Simulation summary

A Cl atom (in Cl3Hf; bonded to Hf, and to Hf of the surface) of reacted HfCl4 (split into Cl3Hf (on Hf and O) and Cl (on Hf)) on bare, unpassivated amorphous HfO₂ (areal coverage of 0.84 per square nanometer) was studied in r2SCAN+rVV10 (remark: one small patch, and a learned potential made the glass; other products may be lower), where its Cl-Hf bond distance equals 2.52 angstrom, its d(Cl–Hf_surf) equals 2.53 angstrom and its height along the surface normal, measured from the adsorbate-free slab's topmost heavy atom equals 0.7 angstrom.